Crystal, Symmetry, System, Theory, Magnetic moment of Mn [μB], Relaxation volume [Å³], Shortest Mn-Zr distance [Å]
Zr, P63/mmc, Mn on Zr's site, r2SCAN, 4.05, -7.8, 3.13